Calculations on monoclinic CuScCl4 [C2/c] with r2SCAN+rVV10 yield an E_exf (unrelaxed layer) of 17.0 meV/Å², a layer-to-layer distance in the crystal of 7.47 Å and a d_min (interlayer, atom to atom) of 3.38 Å.
With r2SCAN with HSE06 band edges, we obtain for a phosphorus vacancy (V_P) in orthorhombic NdPS [Pnma] (remark: 4f levels left out) a transition level ε(+2/+1) measured from the VBM of 0.12 eV, a transition level ε(+2/+1) measured down from the CBM of 0.64 eV, a transition level ε(+1/0) measured from the VBM of 0.13 eV, a transition level ε(+1/0) measured down from the CBM of 0.64 eV, a transition level ε(0/-1) measured from the VBM of 0.39 eV and a transition level ε(0/-1) measured down from the CBM of 0.37 eV.
Calculations on monoclinic TmMoO4F [C2/m] with r2SCAN meta-GGA yield an atomic volume of 16 Å3/atom.
With HSE06 hybrid DFT, we obtain for fluorine substituting for sulfur (F_S) in monoclinic Cu2Al2Te3S [C2] a transition level ε(+1/-1) measured from the VBM of 1.22 eV and a transition level ε(+1/-1) measured down from the CBM of 0.84 eV.
With r2SCAN meta-GGA, we obtain for monoclinic Sc4SeS5 [C2/m] a ΔEf of -2.1 eV/atom.
Calculations on a neutral strontium vacancy (V_Sr) in trigonal SrMnIrO6 [P312] (Sr-rich) with r2SCAN+U yield a defect formation enthalpy ΔHf of 10.0 eV.
With r2SCAN meta-GGA, we obtain for a random solid solution of Mg0.246Ca0.754S [Fm-3m] an alloy formation energy relative to the end members of 31.8 meV atom⁻¹, an Ω (regular solution model) of 0.343 eV per shared site, a mass density of 2.60 g/cm³ and an excess volume over the linear Vegard interpolation between end members of 0.5 %.
With r2SCAN meta-GGA, we obtain for the (0 1 0) surface plane of orthorhombic Bi2CuSnS5 [Cmc21] (SnS2-terminated, with Bi beneath) an outward displacement of the outermost Sn atoms relative to the slab centre of -0.06 Å.
With r2SCAN+U, we obtain for a random alloy of MgVCrO4 [I41/a] a ΔEf of -2.7 eV/atom.
With r2SCAN with HSE06 band edges, we obtain for oxygen substituting for nitrogen (O_N) in hexagonal MgCN2 [P63/mmc] (in the growth that favours it most) an E_form (EF at midgap) of 3.09 eV.
With r2SCAN meta-GGA, we obtain for the (10-10) surface plane of trigonal PtCuSn2 [P-3m1] (Sn-terminated, with PtCu beneath) an E_surf of 1.0 J m-2.
With r2SCAN with HSE06 band edges, we obtain for germanium substituting for arsenic (Ge_As) in monoclinic IrSbAs [P21/c] a transition level ε(0/-1) measured from the VBM of 0.01 eV and a transition level ε(0/-1) measured down from the CBM of 1.27 eV.
Calculations on the (0 0 1) surface plane of orthorhombic ThSe2 [Pnma] (Se-terminated, with Th beneath, from the bulk band edges) with r2SCAN+rVV10 yield an IP of 4.8 eV.
Calculations on terbium substituting for sodium (Tb_Na) in monoclinic Na2MgSi5O12 [P2/c] (site 2f at 0.5 0.46 0.25) with r2SCAN with HSE06 band edges (remark: further charges may be stable; 4f levels left out) yield a transition level ε(+2/0) measured from the VBM of 5.72 eV and a transition level ε(+2/0) measured down from the CBM of 1.28 eV.
With r2SCAN with HSE06 band edges, we obtain for Mg on Tm's site in Tm6UO12 [R-3] a 300 K emission peak width (FWHM) for capture of a CBM electron by the 0 charge state of 0.68 eV.
Calculations on the (2 0 -1) surface plane of monoclinic CrBr2 [C2/m] (Br-terminated, with Cr beneath, from the bulk band edges) with r2SCAN+U+rVV10 yield an IP of 5.8 eV.